Computed values

## SrAlH$_{5}$ (Pbcm, no. 57), at a temperature of 300 K
DFT-r2SCAN results
phononic part of the thermal conductivity for heat flow along the crystallographic a axis: 3.2 W/m-K
LTC along the b-axis: 4.8 W/m-K
lattice thermal conductivity along the c axis: 5.9 W/m-K